Calculated properties

Formula; Case; Functional; Remark; F_restoring on H₂O at t = 13.3 fs [eV/Å]; F_restoring on H₂O at t = 28.3 fs [eV/Å]; F_restoring on H₂O at t = 47.8 fs [eV/Å]; F_restoring on H₂O at t = 71.8 fs [eV/Å]
rearranged form of amorphous HfO2 with F, then modified (added HF: 1.7 per nm²); recoil ejection of H2O from the surface, 1.717 eV of recoil energy imparted along the outward normal to the entire H₂O moiety, attached via 1 O–Hf bond with its O lying 0.58 Å beneath the topmost atom, 1.19 nm² simulation cell, 0 K, single run; r2SCAN molecular dynamics; "may be off, as the trajectory didn't conserve energy well; a learned potential made the glass"; 1.15; 0.80; 0.42; 0.19